DFT results

lead cadmium telluride (PbCdTe2) (No. 8) was studied in rev-vdW-DF2 (remark: doubtful), where its density of states within about 0.2 eV of the Fermi level equals 0.215 states/eV per atom.

PbSi4C3Ge2 (No. 160) was studied in r2SCAN+rVV10, where its density of states within about 0.2 eV of the Fermi level equals 0.126 states/eV per atom.

L12 ScGa3 (Pm-3m) was studied in GGA-PBEsol, where its density of states within about 0.2 eV of the Fermi level equals 0.451 states/eV per atom and its mean Fermi velocity equals 5.987 10⁵ m/s.

Within GGA-PBE, zirconium molybdenum nitride (ZrMoN2) (No. 166) is found to have a density of states within about 0.2 eV of the Fermi level of 0.548 states/eV per atom and a mean Fermi velocity of 4.723 10⁵ m/s.

Within GGA-PBE, hafnium molybdenum nitride (Hf3Mo2N5) (No. 166) is found to have a density of states within about 0.2 eV of the Fermi level of 0.432 states/eV per atom.

Within DFT-LDA, Ge2Au2Te5 (P-3m1) (remark: doubtful) is found to have a density of states within about 0.2 eV of the Fermi level of 0.411 states/eV per atom.

A sheet of TiSTe (+1.5% uniaxial strain in its plane, at right angles to a shortest lattice vector, other dimensions held) was studied in revPBE, where its density of states within about 0.2 eV of the Fermi level equals 0.298 states/eV per atom, its energy relative to the unstrained cell equals 1.432 meV/atom and its uniaxial stress, positive in tension equals 0.832 N/m.

Within GGA-PBEsol, NbHfSi2 (Pmmn) is found to have a density of states within about 0.2 eV of the Fermi level of 0.420 states/eV per atom.